- La₂AgGaS₅ (#36), p-type transport: HSE06 + SOC peak τ-scaled power factor σS²/τ at room temperature 15 ×10¹⁰ W/(m K² s), peak τ-scaled power factor σS²/τ at 600 K 23 ×10¹⁰ W/(m K² s), peak τ-scaled power factor σS²/τ at 900 K 27 ×10¹⁰ W/(m K² s)